Simulation summary

Co at the Σ5 (310)[001] symmetric tilt grain boundary in fcc Rh, substituting for Rh 2.9 Å from the boundary plane, one solute atom per 0.91 nm²
functional: DFT-r2SCAN
remark: this method missed its lab check
segregation energy from a substitutional site in bulk Rh (negative if bound): -0.04 eV

P at the Rh/SiO2 coincidence phase boundary, (111) plane of Rh against the O-terminated (0001) plane of α-quartz SiO2, most stable interstitial site, one solute atom per 0.81 nm², matched at 13:4 surface cells, rotated by 13.9°, SiO2 strained by -1.5% and -1.5%
functional: DFT-r2SCAN
remark: not checked against measurements; an idealized interface, with no sites tried inside the SiO2; an atom of the other material was displaced
segregation energy from a substitutional site in bulk Rh (negative if bound): -1.82 eV

Cl segregant at the Ta-terminated Rh(111)/WC-type TaN(0001) coincidence interface, one solute atom per 1.00 nm², matched at 16:13 surface cells, rotated by 13.9°, TaN strained by 1.5% and 1.5%
functional: RPBE
remark: not checked against measurements; an idealized interface, with no sites tried inside the TaN
segregation energy from a substitutional site in bulk Rh (negative if bound) (most stable site): -0.64 eV

Mn segregant at the coincidence interface between Rh(111) and β-Si3N4(0001), substituting for Rh 0.9 Å from the interface plane, one solute atom per 1.56 nm², matched at 25:3 surface cells, rotated by 30°, Si3N4 strained by 2% and 2%
functional: DFT-r2SCAN
remark: not checked against measurements; an idealized interface, with no sites tried inside the Si3N4
segregation energy from a substitutional site in bulk Rh (negative if bound): -0.38 eV

Ti at the coincidence-lattice interface between Rh(111) and Si-terminated 3C-SiC(111), substituting on the most compressed Rh site, one solute atom per 0.75 nm², matched at 4:3 surface cells, rotated by 30°, SiC strained by 0.7% and 0.7%
functional: DFT-r2SCAN
remark: not checked against measurements; an idealized interface, with no sites tried inside the SiC
segregation energy from a substitutional site in bulk Rh (negative if bound): -0.05 eV

Si at the coincidence interface of Rh(111) with Ti-terminated TiN(111), one solute atom per 1.00 nm², matched at 16:13 surface cells, rotated by 13.9°, TiN strained by -0.4% and -0.4%
functional: DFT-r2SCAN
remark: not checked against measurements; an idealized interface, with no sites tried inside the TiN
segregation energy from a substitutional site in bulk Rh (negative if bound) (most stable site): 0.03 eV

S at the coincidence-site interface formed by joining Rh(111) to Ti(0001), one solute atom per 1.00 nm², matched at 16:13 surface cells, rotated by 13.9°, Ti strained by 1.6% and 1.6%
functional: DFT-r2SCAN
remark: not checked against measurements; an idealized interface, with no sites tried inside the Ti; a lower, rearranged form isn't counted
segregation energy from a substitutional site in bulk Rh (negative if bound) (most stable site): -1.20 eV

F at the Rh(111)/bilayer graphene coincidence interface, one solute atom per 0.81 nm², matched at 13:16 surface cells, rotated by 13.9°, graphene strained by -1.6% and -1.6%
functional: r²SCAN+rVV10
remark: not checked against measurements; an idealized interface, with no sites tried inside the graphene
segregation energy from a substitutional site in bulk Rh (negative if bound) (most stable site): -3.22 eV

Cl at the coherent Rh(111)/Ru(0001) interface, substituting for Rh 3.3 Å from the interface plane, one solute atom per 0.75 nm², matched at 1:1 surface cells, rotated by 0°, Ru strained by -0.6% and -0.6%
functional: DFT-r2SCAN
remark: not checked against measurements; an idealized interface, with no sites tried inside the Ru
segregation energy from a substitutional site in bulk Rh (negative if bound): -0.14 eV